Si2N2O (Cmc21), Ge on Si's site, charge -2, atom: N with 2 Si at 1.68 Å and 1 Ge at 2.04 Å, 1.8 Å from the defect
functional: r²SCAN ΔSCF
remark: such values missed their lab check; metastable, as the same atoms form a lower defect
N 1s core-level shift relative to the perfect crystal: -2.56 eV
initial-state contribution to the N 1s core-level shift relative to the perfect crystal: -2.12 eV
final-state contribution to the N 1s core-level shift relative to the perfect crystal: -0.44 eV

zinc-blende ZnTe, point defect Bi(Te)
functional: r²SCAN+rVV10 with HSE06 band edges
remark: such peaks were too low in GaN; this method missed its lab check on levels
emission peak energy for radiative electron capture in charge state 0: 1.50 eV

all-amorphous Al₂O₃-on-InGaZn₄O₇ stack, O atom (bonded to 1 Al at 1.80 Å, 1 Ga at 1.90 Å and 2 Zn at 2.01 to 2.19 Å; 2.6 Å from the defect's centre; 0.4 Å into the amorphous Al2O3 from the interface) at an O vacancy with added N (charge +2; spin moment 1 μB; 0.6 Å into the amorphous InGaZn4O7 from the interface) in a stack
functional: PBEsol ΔSCF on HSE06 geometries
remark: atoms' shifts narrowly missed their lab check; one small model of the interface; the mean of any spin-split line; includes a wider rearrangement of the stack
ΔEB(O 1s) relative to the same atom in the defect-free system: 0.11 eV

clean m-HfO₂(1̄11), Sn atom (bonded to 4 N, and to 2 O of the surface) of intact adsorbed Sn(NMe2)4, at a coverage of 0.76/nm²
functional: r²SCAN+rVV10
Sn-N bond length (min): 2.05 angstrom
longest Sn–N bond length: 2.21 angstrom
min. Sn-O bond length (to surface): 2.24 angstrom
max. Sn-O bond length (adsorbate-substrate): 2.41 angstrom
height h above the top non-H atom of the adsorbate-free slab: 1.7 angstrom

amorphous phase of In-Ga-Zn-O with 1:4:1 cation stoichiometry, O atom (neighbours Ga at 1.91 Å (which has 5 O), In at 2.06 Å (5 O), In at 2.15 Å (5 O); 3.54 Å from the defect) at an O vacancy (charge 0; the missing O was bonded to 1 In, 2 Ga and 1 Zn; nearest metals Ga at 1.5 Å, Zn at 1.8 Å, In at 2.3 Å, Ga at 2.8 Å and Zn at 3.1 Å)
functional: LAK ΔSCF on r²SCAN geometries
remark: not checked against measurements; a learned potential made the glass
O 1s core-level shift (CLS) from the mean O binding energy in the pristine film: -1.24 eV

w-aluminum nitride, point defect Zr(Al), charge state -1, 2 unpaired electrons
functional: r2SCAN
Zr self-force constant along the softest principal axis: 13.4 eV/Å²
Zr self-force constant in the principal direction of intermediate stiffness: 25.6 eV/Å²
on-site spring constant k_max of zirconium in the direction of greatest stiffness: 25.6 eV/Å²

gaseous Sn(OH), name: hydroxotin
functional: binary-encounter-Bethe (BEB) theory on G0W0 levels//ωB97X-D3(BJ)
remark: this method missed its lab check
maximum total electron ionization cross section σ_max: 6.73 Å²

Pd2Al3 (P-3m1), free-standing 2.06 nm thick (0001) film, 20 atomic layers, both faces Al-terminated and cut 1.02 Å above the next Pd layer
functional: RPBE on rescaled r²SCAN geometries
remark: not checked against measurements
energy per atom relative to the bulk crystal at 0 K: 0.130 eV per atom
excess energy normalized by the nominal surface area at 0 K: 1.31 J/m²

α-gallium nitride, nearest-neighbor Fe(Ga)–Mg(Ga) pair, lowest-energy configuration for each charge state
functional: DD-r²SCAN
remark: not checked against measurements
lowest eigenvalue of the elastic dipole tensor in charge state 0 (positive for lattice expansion): 0.3 eV
second-largest principal component of the elastic dipole tensor for charge state 0 (positive if the defect expands the lattice): 5.4 eV
largest principal value of the elastic dipole tensor in charge state 0 (positive for lattice expansion): 6.6 eV

MgZnSe2 (P-4m2), Fe on Zn's site, an ordered alloy, with the pure elements as reservoirs
functional: HSE06
remark: a hybrid suits this metal reservoir poorly; not checked against measurements
ΔHf (EF = E_VBM + Eg/2): 0.38 eV
stable charge state q at midgap EF: 0.00 e
energy of formation for net charge +1 with the electron chemical potential at the VBM: -0.21 eV
energy of formation for net charge 0 with the electron chemical potential at the VBM: 0.38 eV

reconstructed F-terminated amorphous Al₂O₃, one impact of a neutral 15 eV Ar atom, normal incidence, impact parameters 1.32 Å to F (0.7 Å above the surface) and 1.45 Å to Al (0.5 Å below), slab at 0 K, depth measured from the topmost host atom, positive inward
functional: r²SCAN molecular dynamics
remark: one trajectory, not a mean; a learned potential made the glass
projectile's kinetic energy 1.3 fs into the simulation: 15.02 eV
projectile's kinetic energy 8.9 fs into the simulation: 14.90 eV
projectile's kinetic energy 16.7 fs into the simulation: 13.94 eV
projectile's kinetic energy 24.9 fs into the simulation: 10.89 eV
projectile's kinetic energy 34.3 fs into the simulation: 9.04 eV
projectile's kinetic energy 44.7 fs into the simulation: 5.91 eV

amorphous In-Ga-Zn oxide (In:Ga:Zn = 5:1:6), O atom (bonded to 1 In and 3 Zn at 2.01 to 2.21 Å), defect-free, quenched sample 7
functional: r2SCAN
remark: such values missed their lab check; a learned potential made the glass
¹⁷O quadrupole coupling C_Q (eQV_zz/h): -1.92 MHz
EFG tensor asymmetry: 0.80

4H-silicon carbide (P6₃mc, hexagonal), point defect Zn(C), 4H polytype, hexagonal carbon site, q = +1, 3 unpaired spins
functional: PBEsol (partly with r²SCAN force constants) + T-matrix
remark: not checked against measurements; the defect's scattering is probably a little low; a charged defect's resonance can depend on the cell's size; leaves out scattering by the defect's spin or reorientation; from a small supercell, whose images affect the defect strongly
frequency of the lowest phonon-scattering resonance, sharp or broad, determined from scattering phase shifts: 3.8 THz

gallium zinc oxide (amorphous, 5 Ga per 1 Zn), O atom (neighbours Ga at 1.83 Å (which has 4 O), Ga at 1.85 Å (3 O), Ga at 1.90 Å (5 O); 3.36 Å from the defect) at an O vacancy holding one H (charge 0; as H on metal; the missing O was bonded to 3 Ga; nearest metals Ga at 1.6 Å, Ga at 1.7 Å, Ga at 2.3 Å, Ga at 3.3 Å and Ga at 3.4 Å)
functional: LAK on r²SCAN geometries
remark: a learned potential made the glass; this form is never the stable one in HSE06
site-projected s spin magnetisation (PAW sphere): 0.007 electrons
p-projected spin density integrated over the atomic PAW sphere: 0.057 electrons

monoclinic ZrO2 (P21/c), Mg on Zr's site next to Nb on Zr's site, in its lowest form at each charge
functional: r2SCAN
remark: the supercell may bias an open shell's anisotropy; not checked against measurements
lowest eigenvalue of the elastic dipole tensor in charge state -2, with the Fermi level at the VBM (positive for lattice expansion): -7.4 eV
intermediate principal component of the defect elastic dipole in charge state -2, Fermi energy at the valence-band maximum, positive for a defect that expands the host: -3.2 eV
largest principal value of the elastic dipole tensor in charge state -2 with the Fermi level at the VBM (positive for lattice expansion): 3.9 eV

hydroxylated wurtzite-phase ZnO(101̄0) carrying 3.0 terminal and 3.0 bridging OH with 3.0 co-adsorbed H₂O per nm², C atom (in C6H18N3Sn; bonded to 3 H and N; one of 6 alike) of the adsorbed product of the step O-H* + Sn(NMe2)4 → O-Sn(NMe2)3* + HNMe2, at a coverage of 0.75/nm²
functional: r²SCAN ΔSCF on r²SCAN+rVV10 geometries
remark: not checked against measurements; the product may have lower forms
C 1s core-level shift (CLS) referenced to C with 3 H and one N as bonded neighbors in the isolated Sn(NMe2)4 molecule: -0.75 eV
initial-state contribution to the C 1s core-level shift relative to C bonded to 3 H and N in gas-phase Sn(NMe2)4: -0.04 eV
final-state contribution to the C 1s core-level shift vs. C bonded to 3 H and N in gas-phase Sn(NMe2)4: -0.71 eV

rutile germania, point defect Ni(Ge), charge -1, spin 1/2, about D2h symmetry, nucleus: Ge with 6 O at 1.85 to 1.92 Å, 2.84 Å from the atom with the most spin, mean of 2 alike
functional: DD-PBE0 on HSE06 geometries
remark: the isotropic part lacks core polarization
⁷³Ge Fermi contact hyperfine interaction: -0.51 MHz
⁷³Ge axial hyperfine parameter b (defined by A∥ = a + 2b): -0.13 MHz

inward diffusion of O at the Al/Ru-terminated RuAl(110) surface, the most weakly bound atom of an adsorbed layer of 10.5 O atoms/nm² (8 per cell), with the others left on the surface, from its most stable site up to 2.15 Å deep to that 2.15 to 4.3 Å deep
functional: r²SCAN+rVV10 + harmonic transition-state theory on rescaled rev-vdW-DF2 geometries and vibrations
remark: not checked against measurements; the slab may have a lower magnetic state
base-10 logarithm of the rate constant in s⁻¹ at 200 °C: -9.7
base-10 logarithm of the rate constant in s⁻¹ at 300 °C: -5.7
base-10 logarithm of the rate constant in s⁻¹ at 400 °C: -3.0

amorphous phase of In-Ga-Zn-O with 1:3:2 cation stoichiometry, O atom (bonded to 1 In, 1 Ga and 2 Zn at 1.85 to 2.41 Å), melt-quench model no. 8, without defects
functional: r2SCAN
remark: such values missed their lab check; a learned potential made the glass
¹⁷O quadrupole coupling C_Q (eQV_zz/h): -2.15 MHz
EFG tensor asymmetry: 0.72

hydrogen-terminated germanium (111) with one Ge-H bond per top-layer atom, etch step (*Ge)GeHF2 + HF(g) → *GeH + GeHF3(g) (HF breaking the last Ge-Ge back bond), supercell cross-section 1.25 nm²
functional: r²SCAN+rVV10
remark: its k-points omit Γ, so the gap may be too wide
vacuum-referenced highest occupied eigenvalue of the slab prior to the step: -5.08 eV
slab LUMO energy vs. vacuum before the reaction step: -3.60 eV
E_HOMO − E_vac of the slab (after the step, any gaseous product desorbed): -4.69 eV

Si(111), with one H on each top Si atom, etch step (*Si)SiHF2 + H(g) → *Si• + SiH2F2(g) (H• breaking the last Si-Si back bond), 1.15 nm² cell
functional: HSE06-D3(BJ)//r²SCAN+rVV10 with a CCSD(T) cluster correction
remark: not checked against measurements
E_rxn, isolated reactants to isolated products: -1.06 eV
E(adsorbed products) − E(separated reactants): -1.28 eV
energy to desorb the gaseous product: 0.22 eV

amorphous Si₃N₄ functionalized with NH₂ (4.3/nm²) and NH (4.3/nm²), etch step (*N)2(*NH)Si(NH2) + HF(g) + NH3(g) → (*N)(*NH)SiF(NH2) + *NH + NH3(g) (HF breaking the Si-N back bond (to *N), with NH3 as the proton's relay), four-coordinate Si site, Si-N = 1.71/1.71/1.81/1.85 Å in the initial state, 1.81 Å bond dissociates, 1.16 nm² periodic cell
functional: HSE06-D3(BJ)//r²SCAN+rVV10
remark: r2SCAN+rVV10 missed its lab check on barriers; a lower path may exist; a proton is already shared or passed in the adsorbed state; its edge-sharing tetrahedra may be unusually reactive; one patch of a glass that a learned potential made; one site of one small amorphous model; the surface is metastable, as it has a lower form
reaction barrier measured from the adsorbed initial state: 2.13 eV

adsorbed cyclo[C(CHCH₃)CHCHCHCH] on the Al-terminated NiAl(100) surface
functional: optB88-vdW//rev-vdW-DF2
remark: the same calculation in rev-vdW-DF2 missed its lab check
adsorption energy, with more negative values meaning stronger binding: -3.36 eV
E_f (vs. CH₄(g), H₂(g)): 4.85 eV

hydroxylated bixbyite In₂O₃(111), OH_br density = 3.4 nm⁻² (br = bridging), reaction O-H* + O-InMe(dmp)* → (O)2In(dmp)* + CH4 (later ligand exchange; following O-H* + InMe2(dmp) → O-InMe(dmp)* + CH4; the grafted In is bonded to one O and one OH of the surface; dmp = 3-dimethylaminopropyl), periodic surface cell, 1.78 nm²
functional: r²SCAN+rVV10
remark: not checked against measurements; may be largely strain
reaction energy to the separated products: 1.63 eV
energy of reaction to the adsorbed products (desorption not included): 1.37 eV
desorption energy of the volatile product: 0.26 eV

α-cristobalite SiO2(101) with 4.9 single silanols per nm², etch step (*O)SiF3 + HCl(g) + H2O(g) → *OH + H2O(g) + SiClF3(g) (HCl breaking the last Si-O back bond, with H2O as the proton's relay; once the site has reacted with 2 HF), 1.63 nm² cell
functional: HSE06-D3(BJ)//r²SCAN+rVV10 with a CCSD(T) cluster correction
remark: not checked against measurements
E(separated products) − E(separated reactants): 0.65 eV
final-state energy relative to the separated reactants (products still adsorbed): -0.20 eV
energy required to desorb both gaseous products: 0.84 eV

interfacial diffusion of Pt at the Cu(111)/β-Si₃N₄(0001) coincidence interface, commensurate 9:1 interface supercell, rotated 0°, Si₃N₄ strained -0.3%/-0.3%
functional: RPBE
remark: the same calculation in r2SCAN missed its lab check; an idealized interface
diffusion activation energy along [1̄01], including any defect formation: 1.84 eV
diffusion activation energy along [12̄1], including any defect formation: 1.84 eV

bare Al(111) slab, F atom (in F4W; bonded to W, and to Al of the surface; one of 3 alike) of the adsorbed product of the step WF5* → WF4* + F* (earlier: WF6 dissociates at its bond to F), at a coverage of 0.91/nm²
functional: PBEsol ΔSCF on r²SCAN+rVV10 geometries
remark: its lab check passed, but had no case like this; not fully relaxed in its magnetic state; may be in another magnetic state; the product may have lower forms
F 1s core-level binding energy relative to EF (calibrated against one experimental peak): 685.63 eV

the gas-phase protolysis WH3(O)Cl + H2 → WH4(O) + HCl
functional: ωB97X-D3(BJ)
entropy of reaction at 298 K and 1 bar: 27.4 J/(mol K)
ZPE contribution to the enthalpy of reaction: 2.7 kJ mol⁻¹

IGZO (InGaZnO₄) (P2/m, monoclinic), nearest-neighbor N(O)–Sn(In) pair, ordered cation sublattice, In site [6 O, avg. 2.19 Å] and O site [1 Ga + 3 In, avg. 2.15 Å], net moment 1 μB (charge +1) and 0 μB (charge 0)
functional: DD-r²SCAN
remark: the pair isn't bound at some charges
total mass-weighted distortion ΔQ (+1/0): 2.96 amu^½ Å
ΔR_max between charge states +1 and 0: 0.17 angstrom

TaNI₃* → TaI₃* + N* on ε-TaN(101̄1) (N-terminated)
functional: rev-vdW-DF2
remark: this method puts whole depositions too far uphill
ΔEr (each adsorbed species calculated separately): 0.57 eV

O₂* → 2 O* on hfac-precovered Rh(211) (1.7 hfac nm⁻²), 1.78 nm² cell, hfac: hexafluoroacetylacetonate
functional: harmonic transition-state theory on rev-vdW-DF2
remark: this method missed its lab check on clean surfaces' barriers; the layer has a lower arrangement that the search missed; the search may have missed a lower arrangement of the layer; any barrier to entering the layer is left out
log₁₀ of the reaction probability per gas-surface collision at 300 °C, without blocking by the layer: 0.0

tungsten disulfide (WS₂), W recoil, 2H polytype, 6 S bonds, 150-atom cell, 0 K, lattice relaxed with r2SCAN+rVV10, recoil direction [-1 0.52 0.48 0.11], 36° from a bond, straight path passing 0.9 Å from the W atom 3.0 Å ahead, single trajectory, initial kinetic energy 35.7 eV
functional: r²SCAN molecular dynamics
potential energy increase ΔU with respect to the ideal lattice after 1056.52 fs: 16.70 eV